First-principles data

According to PET-OMAD-S (machine-learned potential), Ti6InPb [P-6m2] (-1% biaxial strain in the (11-20) plane) has an energy relative to the unstrained structure of -0.223 meV atom⁻¹ and an average in-plane stress (σxx + σyy)/2 (tensile > 0) of -0.292 GPa.